First-principles data

r2SCAN meta-GGA run on Se_N at an interfacial N dangling bond with Ga2Al back-bonds in Si3N4 on the polar faces of Al0.25Ga0.75N, 1.1 Å into the Al0.25Ga0.75N from interface 2, the N face, (000-1), of Al0.25Ga0.75N against Si3N4 (remark: one site in one model; one charge is only metastable; includes a wider rearrangement of the stack; the carrier is trapped on other atoms nearby; the same calculation in HSE06 missed its lab check) finished: 0/-1 trap level above the Al0.25Ga0.75N valence band edge = 3.82 eV, 0/-2 trap level above the Al0.25Ga0.75N valence band edge = 3.47 eV
LAK ΔSCF on r²SCAN geometries run on a-SiO2 between two Ru(0001) contacts (1.1 extra O/nm²), O atom (bonded to 1 Si at 1.60 Å and 1 Ti at 1.85 Å with an angle of 140°; bonded to the added Ti; 3.4 Å into the amorphous SiO2 from the electrode's outer plane) at Ti on Si's site (2.6 Å into the amorphous SiO2 from the electrode's outer plane) in a stack (remark: atoms' shifts narrowly missed their lab check; one small model of the interface; the oxide's binding energies are probably too high) finished: O 1s CEBE (zero at EF, scale calibrated to one measured line) = 530.88 eV
HSE06 hybrid DFT run on O_i near the SiO2/Si0.75Ge0.25(001) interface, Si0.75Ge0.25 strained to Si, 1.8 Å into the Si0.75Ge0.25 from interface 1, bonded to 2 Si at charge 0, bonded to 2 Si at charge -2 (remark: one site in one model; one charge is only metastable; its rebonding leaves an atom further out short of a bond; its depth differs with its charge; this method missed its lab check; includes rebonding) finished: ΔQ between the relaxed geometries of charge states -1 and -2 = 3.0 amu^½ Å
r²SCAN ΔSCF on r²SCAN+rVV10 geometries run on amorphous HfO2 with a surface OH density of 6.7 nm⁻², Br atom (bonded to Si; accepting an H bond from O; one of 3 alike) of intact adsorbed SiBr4, coverage 0.84 per nm² (remark: its lab check passed, but had no case like this; one small patch, and a learned potential made the glass; at best metastable, as a reacted form is lower) finished: EB(Br 3d5/2) (adsorbate-free surface E_vac = 0, calibrated to one experimental line) = 73.01 eV
r²SCAN molecular dynamics run on clean Si(100)-p(2×2) with buckled dimers, one impact of a neutral 75 eV Ar atom, incident along the normal, on a line that passes 1.79 Å from Si at the top and 0.84 Å from Si 1.4 Å below the top, slab at 0 K, depths below the host's highest atom, negative above it (remark: one trajectory, not a mean) finished: instantaneous projectile kinetic energy (t = 21.9 fs) = 47.98 eV, instantaneous projectile kinetic energy (t = 22.8 fs) = 44.15 eV, instantaneous projectile kinetic energy (t = 67.4 fs) = 4.11 eV, instantaneous projectile kinetic energy (t = 218.9 fs) = 0.73 eV, instantaneous projectile kinetic energy (t = 389.9 fs) = 2.12 eV, instantaneous projectile kinetic energy (t = 503.9 fs) = 2.30 eV
RPBE//rev-vdW-DF2 run on the reaction Ti(CH3)Cl3* + AlCl2* → Ti(CH3)Cl2* + AlCl3* on Al-terminated Al3Ti(110) (remark: this method puts whole depositions too far uphill) finished: ΔrE for separately adsorbed species = 0.09 eV
ωB97M-V/SMD//B3LYP-D4 run on Si(CH3)2(NH2)-NHSiH3 cluster (model of SiCN) at the intermediate of its aqueous Si-N bond cleavage by water with help from NH3, 3 further explicit waters, etchant at 1 mol/L, associative path; at this point: adduct finished: Si-N Wiberg bond order (bond to the leaving group) = 0.77, IAO-derived charge of the silicon center = 1.59 e, partial charge on the leaving nitrogen from intrinsic atomic orbital analysis = -1.17 e, bond order (Wiberg) of the new Si–O linkage = 0.56
TASK run on H interstitial near the SiO2/Si(001) interface (model 2), 1.4 Å into the Si from interface 1, bonded to 2 Si at charge +1, bonded to 1 Si at charge -1 (remark: one site in one model; includes a wider rearrangement of the stack; the same calculation in HSE06 missed its lab check) finished: effective correlation energy U_eff at charge state 0 = 0.49 eV
r2SCAN meta-GGA run on cubic cobalt monosilicide (P213, #198), S interstitial (S_i), most stable site, S next to 3 Co and 2 Si, host Si displaced off the lattice sites, S taken from S2 gas (remark: not checked against measurements; the small cell strains the interstitial, raising its energy) finished: dissolution energy neglecting zero-point vibrations = 6.42 eV, solution energy E_sol including zero-point energy = 6.49 eV
LAK on r²SCAN geometries run on a-In–Ga–Zn–O with cation ratio In:Ga:Zn = 3:1:2, Ga atom (neighbours O at 1.85, 1.86 and 1.88 Å; nearest metal Ga at 3.09 Å; 1.72 Å from the defect) with the most spin in its sphere at an O vacancy with one H 2.2 Å away (charge 0; as H on metal; the missing O was bonded to 2 In and 1 Ga; the metals nearest to the vacant site are Ga at 1.7 Å, In at 2.0 Å, In at 2.4 Å, Ga at 3.4 Å and Zn at 3.5 Å) (remark: not checked against measurements; a learned potential made the glass; the isotropic part lacks core polarization; this form is never the stable one in HSE06) finished: Fermi contact term of the ⁶⁹Ga nucleus = 2379 MHz, smallest-magnitude principal component of the ⁶⁹Ga HFC tensor = 2304 MHz, intermediate-magnitude principal component of the gallium-69 hyperfine interaction = 2306 MHz, ⁶⁹Ga hyperfine principal value (largest in magnitude) = 2528 MHz
r2SCAN meta-GGA run on bulk GaAs (F-43m) in which 1.56% of the gallium sites are occupied by calcium (impurity density 3.4×10²⁰ cm⁻³), periodic array of neutral dopants, at the undoped r2SCAN lattice, site symmetry -43m (remark: not checked against measurements) finished: mean nearest-neighbour distance of calcium = 2.724 Å, displacement Δr of Ca relative to the host lattice site = 0.00 Å, average distance from the original host atom to its nearest neighbors before substitution = 2.454 Å
DFT (PBEsol) run on clean Ir(111) surface, band of the C-H stretch of CH3 bonded to N (the 2nd highest in wavenumber of 3 such; one mode per cell) at the reacting site before the step NMe2* + H* → HNMe2 (earlier: HNMe2 dissociates at a bond to H), 1.0 nm² cell (remark: such values missed their lab check in r2SCAN+rVV10) finished: band position (harmonic approximation) = 2722 1/cm
harmonic transition-state theory on RPBE//rev-vdW-DF2 run on step MoCl* → Mo* + Cl* on the Si-terminated Mo3Si(110) surface with a Si precoverage of 5.9 nm⁻², 1.35 nm² cell (remark: the surface itself rearranges; the products may have a lower form, or attract) finished: log10 of the reverse rate constant in s⁻¹ at 300 °C, per site at unit coverages = 13.1
DD-RSH-CAM run on anosovite-type tantalum(V) nitride, Pb at the Ta position (Pb_Ta), on the 8f site with 6 N neighbours at a mean 2.09 Å finished: closest lead–nitrogen distance, charge state +3 = 2.11 Å, off-center displacement of Pb (charge state +3) = 1.77 Å, closest lead–nitrogen distance, charge state -1 = 2.07 Å, off-center displacement of Pb (charge state -1) = 0.13 Å, closest lead–nitrogen distance, charge state -3 = 2.18 Å, off-center displacement of Pb (charge state -3) = 0.26 Å
HSE06 on r²SCAN geometries run on amorphous oxide of In and Zn in the atomic ratio 2:1, Zn atom (bonded to 4 O; 3.02 Å from the defect) at an O vacancy (charge +2; the missing O was bonded to 2 In and 1 Zn; nearest metals In at 2.1 Å, Zn at 2.4 Å, In at 3.0 Å, Zn at 3.0 Å and In at 3.2 Å) (remark: such values missed their lab check; a learned potential made the glass; includes a lasting rearrangement of the glass) finished: ⁶⁷Zn quadrupole coupling C_Q (eQV_zz/h) = 27.0 MHz
rev-vdW-DF2 run on iodine adatom on the Rh(111) surface precovered with 1.3 hfac per nm², 1.57 nm² cell, hfac: hexafluoroacetylacetonate (remark: this method missed its lab check on clean surfaces; the clean surface's cell may differ in width) finished: change in E_ads with respect to the pristine surface (positive = less strongly bound) = -0.08 eV
r2SCAN meta-GGA run on HfZrO4 (Pc), Y on Hf's site next to interstitial H, polar orthorhombic phase, Hf and Zr in alternate (001) planes, charge 0 finished: Bader charge of one O atom 1.1 Å from the defect center = -1.36 e, Bader charge of one O atom 2.0 Å from the defect center = -1.36 e, Bader charge of one O atom 2.2 Å from the defect center = -1.35 e, Bader charge of one O atom 2.4 Å from the defect center = -1.32 e, Bader charge of one Zr atom 2.7 Å from the defect center = 2.65 e, Bader charge of one O atom 2.8 Å from the defect center = -1.34 e
r²SCAN-D4//ωB97X-D3(BJ) run on the gas-phase ligand exchange AlH2Cl + SiH4 → AlH3 + SiH3Cl (remark: not checked against measurements) finished: enthalpy of reaction at 298 K = 80.1 kJ mol⁻¹
DFT (PBEsol) run on cubic boron nitride, Mn interstitial (Mn_i), in the lowest form on its migration path (remark: a rival form or path lies close; not checked against measurements) finished: algebraically smallest eigenvalue of Pij, the elastic dipole tensor, in the +2 charge state with EF at the valence-band edge (positive if the crystal expands) = 21.1 eV, middle of the three eigenvalues of the elastic dipole P, charge state q = +2, Fermi level pinned at the VBM, P > 0 for expansion = 21.1 eV, largest principal value of the elastic dipole tensor in charge state +2 with the Fermi level at the VBM (positive for lattice expansion) = 65.8 eV
rev-vdW-DF2 run on Zr in place of one Si atom 0.4 Å below the Si-terminated TaSi2(10-12) surface finished: height of Zr relative to the top atomic plane of the clean surface = 0.09 Å, deviation of the zirconium atom from the regular lattice position = 0.48 Å, closest zirconium–silicon contact distance = 2.74 Å, closest zirconium–tantalum contact distance = 2.84 Å, net Bader charge of Zr = 0.93 e, max. host atom displacement = 0.22 Å
r2SCAN meta-GGA run on interstitial H near the interface of amorphous Al2O3 on amorphous SiO2, 2.6 Å into the amorphous Al2O3 from interface 1, bonded to 1 O at charge +1, bonded to 2 Al at charge -1 (remark: one site in one model; shallow levels aren't counted; its depth differs with its charge) finished: most stable defect charge state with the Fermi energy at the amorphous Al2O3 valence-band edge = 1 e, q at EF = E_CBM of amorphous Al2O3 = -1 e
LAK on r²SCAN geometries run on amorphous In-Ga-Zn oxide (In:Ga:Zn = 1:3:6), O atom (bonded to 1 In, 1 Ga and 1 Zn at 1.82 to 2.06 Å) (the highest in coupling of 3 such), defect-free, quenched sample 7 (remark: such values missed their lab check; a learned potential made the glass) finished: C_Q(¹⁷O) = 5.18 MHz
r2SCAN meta-GGA run on Ga vacancy near the interface of amorphous Al2O3 on β-Ga2O3(-201), 2.3 Å into the β-Ga2O3 from interface 1 (remark: one site in one model; includes a wider rearrangement of the stack; the same calculation in HSE06 missed its lab check) finished: (+2/+1) trap energy level above the β-Ga2O3 valence band (ET − EV) = 0.53 eV, (+2/-1) trap energy level above the β-Ga2O3 valence band (ET − EV) = 0.46 eV, (+1/-1) trap energy level above the β-Ga2O3 valence band (ET − EV) = 0.43 eV
rev-vdW-DF2 run on elementary reaction NH2* → NH* + H* on Si-terminated MoSi2(112) (tetragonal phase) at a preadsorbed Si coverage of 16.9 nm⁻², 1.24 nm² cell (remark: this method missed its lab check on clean surfaces' barriers; the surface itself rearranges; the layer rearranges into a lower form than its reference; the layer has a lower arrangement that the search missed; counts from the reactant's rearranged layer) finished: forward barrier Ea,fwd, referenced to the adsorbed reactant = 1.21 eV
RPBE on rescaled r²SCAN geometries run on TiAlN2 (I41/amd), Ar trapped at a vacancy of N, Ar next to 3 Al and 3 Ti and 10 N, including the vacancy's formation, Ar taken from Ar gas, removed N referred to the pure element (remark: not checked against measurements) finished: dissolution energy neglecting zero-point vibrations = 11.45 eV, heat of solution with the ZPE correction calculated in r2SCAN = 11.50 eV
HSE06 on r²SCAN geometries run on amorphous Ga2O3 (a-Ga2O3), O atom (bonded to 3 Ga; 2.95 Å from the defect) at an O vacancy holding one H (charge +1; as H on metal; the missing O was bonded to 3 Ga; nearest metals Ga at 1.7 Å, Ga at 2.1 Å, Ga at 2.3 Å, Ga at 3.3 Å and Ga at 3.3 Å) (remark: such values missed their lab check; a learned potential made the glass) finished: C_Q(¹⁷O) = 6.15 MHz
PBEsol (partly with r²SCAN force constants) + T-matrix and Boltzmann transport run on cubic diamond (carbon), substitutional Se (Se_C), charge +1, 1 unpaired electron, no free-carrier scattering (remark: the same calculation in r2SCAN missed its lab check on dopants that give free carriers; leaves out scattering by the defect's spin or reorientation; from a small supercell, whose images affect the defect strongly) finished: κL at 300 K with 1 × 10¹⁷ defects/cm³ = 2270 W/(m K), phonon heat conductivity for 1 × 10¹⁸ defects per cubic centimetre at 300 K = 2030 W/(m K), lattice thermal conductivity κl (300 K, 1e19 defects/cm³) = 1180 W/(m K), phonon thermal conductivity at 300 K and a defect density of 1 × 10²⁰ cm⁻³ = 333 W/(m K)
rev-vdW-DF2 on r²SCAN+rVV10 geometries run on non-crystalline SnO2, one H2O molecule, at one cell's bottleneck, in a ring of 5 Sn and 5 O atoms, centred 0.96 Å from the nearest atom of the undisturbed glass, closest contact H to O 1.33 Å (remark: not checked against measurements; a learned potential made the glass; bonds of the glass change; for the intact gas, which may also react with the glass; the barrier is only a lower bound for its path) finished: ETS − E_gas for permeation (TS: highest point of the easiest path through the glass, gas: free-gas reference state) = 2.52 eV, activation energy for diffusion, from the most stable site to the top of the easiest path through the glass = 2.98 eV
binary-encounter-Bethe (BEB) theory on Hartree-Fock orbitals with an ωB97M-V threshold run on gaseous SiCl2(NMe3), name: dichloro(trimethylamine)silicon (remark: this method missed its lab check) finished: σ_max (total electron-impact ionization) = 19.6 Å²
RPBE on r²SCAN+rVV10 geometries run on W/o-Hf0.5Zr0.5O2/W stack in short circuit ((001)-oriented Pca2_1 film, (110)-oriented metal), 8 cation planes thick, ordered alloy, bcc W strained to fit the film, abrupt single-domain model, polarization counted from cubic fluorite, polarized from bottom to top, with one added O atom between cation planes 6 and 7 from the bottom, one per 79 Å², neutral cell (remark: not checked against measurements; the added atom left the layer that it was put in) finished: uncorrected formation energy of the extra O referenced to O2 at 0 K = -1.74 eV
r2SCAN meta-GGA run on Mn-for-Al substitution at the CSL interface of Al3Sc(111) and Ti-terminated TiN(111), one solute atom per 0.87 nm², matched at 1:4 surface cells, rotated by 0°, TiN strained by -3.4% and -3.4% (remark: not checked against measurements; an idealized interface, with no sites tried inside the TiN) finished: impurity segregation energy at the most favourable site with respect to a substitutional lattice site in bulk Al3Sc (negative = exothermic) = 0.10 eV
RPBE//r²SCAN+rVV10 run on hydroxylated α-cristobalite SiO2(101) with 4.9 single silanols per nm², reaction O-H* + BCl3 → O-BCl2* + HCl (first ligand exchange), 1.63 nm² cell (remark: r2SCAN+rVV10 missed its lab check on barriers; a lower path may exist; other bonds change too) finished: Ea from the adsorbed state = 0.55 eV, ΔE‡_overall, largest rise from any state to a subsequent one, desorption step included = 0.71 eV